Simulation summary

Compound	Symmetry	Theory	Remark	E_f [eV atom⁻¹]
LaY5C3Se3	No. 8	PET-OMat-S (machine-learned potential)	-	-1.17
MnAgIn2Se4	No. 121	MACE-MPA-0 (machine-learned potential)	-	-0.43
Sc4TeSe3Cl4	No. 42	rev-vdW-DF2	-	-1.90
SrPb4Se4S	Immm	r²SCAN	-	-1.02
NbTa4Mo4	No. 44	SevenNet-l3i5 (machine-learned potential)	-	-0.14
Ca3Zn2Cd2	No. 71	DFT-LDA	doubtful: it includes the strain energy of another functional's geometry	-0.27
Mg4Rh5Zn	No. 123	MS-PBEl	doubtful: it includes the strain energy of another functional's geometry	-0.41
SnPtTa4Te12	No. 2	r²SCAN+D3(BJ)	-	-0.35